formula  symmetry  experiment  functional  result
Sr3Rh2O5Cl2  I4/mmm  -  r²SCAN  incompressibility 81 GPa
BaBe2Al2HfO8  P-3  -  HSE06  formation energy -3.1 eV/atom
HfCoBi2O6  R3, #146  -  r2SCAN+U  cell volume per atom 14 Å3/atom
CoBr2·2H2O  C2/m, #12  density = 3.388 g/cm³ (single crystal, 298 K, X-ray density, X-ray Weissenberg)  r2SCAN+U+rVV10  density 3.48 g/cm3; energy relative to competing phases -2 meV per atom